First-principles data

compound; space group; theory; remark; ΔE_mix vs. F4̄3m HfZrW₄ and F4̄3m HfZrIr₄ [meV atom⁻¹]
rhombohedral HfZrIr₃W; R3m; r²SCAN+D3(BJ); doubtful: the cell and its end members may not have kept one structure; -113.6